Within r2SCAN, Pb2TiZrO6 in Fm-3m (remark: doubtful) is found to have a conduction-band effective mass of 0.79 mₑ.
MoSeTe in No. 160 was studied in PW91, where its conduction-band effective mass equals 0.54 mₑ.
Ge5Si in No. 44 (+0.75% biaxial strain in the (001) plane) was studied in GFN1-xTB (tight binding) (remark: doubtful: the gap is so narrow that the bands may be inverted), where its conduction-band effective mass equals 0.32 mₑ.
A two-dimensional (2D) nanosheet of BiSbGa2Te6 was studied in PBE, where its conduction-band effective mass equals 0.20 mₑ.
Within PBE, GeSi2O6 in No. 21 is found to have a conduction-band effective mass of 0.54 mₑ.
CuP2 in No. 14 (+1.6% uniaxial strain along [010]) was studied in PBEsol, where its conduction-band effective mass equals 0.73 mₑ.
Within LDA (VWN), Pb4SSe2Te in C2/m (+1% uniaxial strain along [010]) (remark: doubtful: the gap is so narrow that the bands may be inverted) is found to have a conduction-band effective mass of 0.11 mₑ.
GeO2 in No. 194 was studied in PBE+D3(BJ), where its conduction-band effective mass equals 0.33 mₑ.
Within LDA, Sn3PtS8 in No. 166 is found to have a conduction-band effective mass of 0.46 mₑ.
Within PBE, rock-salt SrO is found to have a conduction-band effective mass of 0.52 mₑ. Experiment gives it an electron mass of 0.77 m_e (polaron, Hall mobility).
LiNbO2 in P63/mmc (+1% biaxial strain in the (0001) plane) was studied in LDA, where its conduction-band effective mass equals 1.59 mₑ.
Within PBEsol, BaPbTi2O6 in No. 25 (remark: doubtful) is found to have a conduction-band effective mass of 0.68 mₑ.
Within PBEsol, ordered Mg0.5Zn0.5O in No. 156 (+1.5% uniaxial strain along [0001], other dimensions held) is found to have a conduction-band effective mass of 0.25 mₑ.
Within rev-vdW-DF2, GeTiO3 in P4mm (remark: doubtful) is found to have a conduction-band effective mass of 1.21 mₑ.
Ga2Al5As7 in No. 5 was studied in PBEsol (remark: doubtful), where its conduction-band effective mass equals 0.32 mₑ.
Within WC, wurtzite SiC (-1.5% uniaxial strain along [11-20]) is found to have a conduction-band effective mass of 0.35 mₑ. Measurements on unstrained SiC (alpha, wurtzite, P63mc) find an electron mass of 0.6 m_e (300 K).
Within PBEsol, Al2TaNbO8 in No. 8 is found to have a conduction-band effective mass of 1.44 mₑ.
A sheet of MoSSe was studied in PBEsol (remark: doubtful), where its conduction-band effective mass equals 0.53 mₑ.
Within rSCAN, WMoSe2Te2 in No. 187 (+1.5% biaxial strain in the (0001) plane, other dimensions held) (remark: doubtful: the gap is so narrow that the bands may be inverted) is found to have a conduction-band effective mass of 0.63 mₑ.
YYbAl2O6 in No. 164 (+1.2% shear strain between [1-100] and [0001]) was studied in PBEsol, where its conduction-band effective mass equals 0.39 mₑ.
SnSi2O6 in No. 5 (-0.8% biaxial strain in the (001) plane) was studied in PBE, where its conduction-band effective mass equals 0.58 mₑ.
Within PBE, cubic BaCl2 (+0.75% uniaxial strain along [001]) is found to have a conduction-band effective mass of 0.40 mₑ.
Li4ZrS3O in No. 36 (+1.6% uniaxial strain along [100]) was studied in PBEsol (remark: doubtful), where its conduction-band effective mass equals 1.70 mₑ.
Within PBE+D3(BJ), B1 RbCl is found to have a conduction-band effective mass of 0.43 mₑ. Measurements on RbCl (Fm-3m) find an electron mass of 1.038 m_e (polaron mass, low temperature, cyclotron resonance).